cubic CRh<sub>3</sub>Sc in Pm-3m, no. 221 was studied in r2SCAN, where its plasmonic quality factor −ε<sub>1</sub>/ε<sub>2</sub> at 450 nm equals 0.00, its reflectance R at λ = 450 nm equals 51 % and its polarization-dependent reflectance difference (450 nm) equals 0 points.